Simulation summary

compound & system & method & remark & result \\
\hline
Ni substituting for Si at the (011) twin boundary in C54 TiSi2 & one solute atom per 1.13 nm², with a the shortest axis and c the longest & RPBE & not checked against measurements & E$_{seg}$,min (from a substitutional site in bulk TiSi$_{2}$, negative if bound) -0.49 eV \\
reaction [NiCl2]2(g) + 4 SiHCl3(g) → Ni2Si(s) + 3 SiCl4(g) + 4 HCl(g) & - & rev-vdW-DF2 & this method missed its lab check, putting depositions too far uphill & electronic energy change of the reaction, ΔE -3.40 eV; Gibbs reaction energy at 200 °C, all gases at 1 bar each -4.05 eV; Gibbs reaction energy at 300 °C, all gases at 1 bar each -4.17 eV; Gibbs reaction energy at 400 °C, all gases at 1 bar each -4.30 eV \\
SiCl$_{2}$ adsorbed on the clean Ru(0001) surface & coverage 0.99 × 10¹⁴ cm⁻², molecular state & r2SCAN+rVV10 & at best metastable, as a reacted form is lower in r2SCAN+rVV10 & total Bader charge summed over the adsorbate atoms, net of nuclear charge 0.14 e; Δφ upon adsorption 0.14 eV \\
β-Si$_{3}$N$_{4}$(0001) with 6.0 × 10¹⁴ NH$_{2}$/cm² and 6.0 × 10¹⁴ NH/cm² & etch step (*N)SnF3 + HF(g) → *NH + SnF4(g) (HF breaking the last Sn-N back bond; once the site has reacted with 2 HF; Sn in place of the reacting Si atom; the site also has a dative bond to *NH; the site also has a dative bond to *NH2), 1.50 nm² surface cell & transition-state theory on HSE06-D3(BJ)//r2SCAN+rVV10 & r2SCAN+rVV10 missed its lab check on barriers; the products lie above the transition state & log10(r/s⁻¹) for barrier crossing per vacant site from the gas at 1 Torr and 250 °C -3.4; log10(r/s⁻¹) for barrier crossing per vacant site from the gas at 1 Torr and 600 °C -1.0; log10 of the rate constant in s⁻¹ for reaction from the adsorbed state at 25 °C -9.0; log10 of the rate constant in s⁻¹ for reaction from the adsorbed state at 250 °C 0.1; log10 of the rate constant in s⁻¹ for reaction from the adsorbed state at 600 °C 5.0 \\